With DD-PBE0 on HSE06 geometries, we obtain for the complex formed by substitutional platinum and substitutional aluminum in Si (charge 0, spin 1/2, about C1 symmetry, nucleus: Si with 1 Pt at 2.34 Å and 3 Si at 2.34 to 2.39 Å, 4.02 Å from the atom with the most spin) (remark: the isotropic part lacks core polarization) a Si-29 contact hyperfine constant of -23.1 MHz and a ²⁹Si dipolar hyperfine coupling T (A∥ = a_iso + 2T) of -8.22 MHz.